Calculated properties

compound	symmetry	system	theory	remark	result
Al₃Cu₄Ag₃	#156	under biaxial strain of +4.5% in the (0001) plane	PBEsol	doubtful	strain energy 26.48 meV/atom
NaCl-type HfC	-	under biaxial strain of -0.8% in the (001) plane	PET-OMat-S (machine-learned potential)	-	strain energy 2.792 meV/atom; mean in-plane stress σ_∥ (positive = tensile) -4.539 GPa
SnPb₄Se₅	#139	+1.6% strain along [001], no Poisson relaxation	GFN1-xTB (tight binding)	-	strain energy 5.420 meV/atom; applied uniaxial stress (σ > 0 for tension) 4.106 GPa
CaCsI₂Br	#47	under biaxial strain of +1% in the (001) plane	PBEsol	-	strain energy 0.880 meV/atom; mean in-plane stress σ_∥ (positive = tensile) 0.365 GPa
Na2WO4	Fd-3m	-4.5% uniaxial strain along [111], other dimensions held	CHGNet 0.3.0 (machine-learned potential)	-	strain energy 5.816 meV/atom; applied uniaxial stress (σ > 0 for tension) -2.989 GPa
Pd₃Co₅	#6	under biaxial strain of +1% in the (100) plane	SevenNet-l3i5 (machine-learned potential)	-	strain energy -0.270 meV/atom; mean in-plane stress σ_∥ (positive = tensile) 1.579 GPa
ordered In₀.₆Al₀.₄As	#160	+2% biaxial strain in (0001), no Poisson relaxation	r²SCAN	-	strain energy 9.595 meV/atom; mean in-plane stress σ_∥ (positive = tensile) 2.822 GPa
Mo₂WSi₆	#21	under biaxial strain of -1.5% in the (001) plane	PET-MAD-S 1.6 (machine-learned potential)	-	strain energy 7.266 meV/atom; mean in-plane stress σ_∥ (positive = tensile) -6.178 GPa
SnGaMn₆	#187	+1.6% [0001] uniaxial strain	MACE-MPA-0 (machine-learned potential)	-	strain energy 1.453 meV/atom; applied uniaxial stress (σ > 0 for tension) 2.177 GPa
Ba3ZrTi2O9	Cmm2	+1.6% biaxial strain in the (100) plane, other dimensions held	rigid-ion Morse (force field)	doubtful	strain energy 8.328 meV/atom; mean in-plane stress σ_∥ (positive = tensile) 5.954 GPa
h-BN-type MgO	-	under biaxial strain of -2.4% in the (112̄0) plane	rigid-ion Morse (force field)	-	strain energy 5.666 meV/atom; mean in-plane stress σ_∥ (positive = tensile) -3.317 GPa
YSc6N7	C2/m	+2% biaxial strain in the (010) plane	TPSS	-	strain energy 11.77 meV/atom; mean in-plane stress σ_∥ (positive = tensile) 8.511 GPa
MnCdO₂	#12	-0.8% [100] uniaxial strain	PBE+U	doubtful	strain energy 0.371 meV/atom; applied uniaxial stress (σ > 0 for tension) -1.314 GPa
MnCo7	P4/mmm	+1.5% uniaxial strain along [100]	MEAM (force field)	-	strain energy 1.239 meV/atom; applied uniaxial stress (σ > 0 for tension) 2.402 GPa
K3GaSe3	P21/c	-1.5% biaxial strain in the (010) plane	MACE-MPA-0+D3(BJ) (machine-learned potential)	-	strain energy 2.066 meV/atom; mean in-plane stress σ_∥ (positive = tensile) -0.750 GPa
BiHfSrKO₆	#216	under biaxial strain of +0.75% in the (001) plane	PET-OMAD-S (machine-learned potential)	-	strain energy 1.595 meV/atom; mean in-plane stress σ_∥ (positive = tensile) 2.405 GPa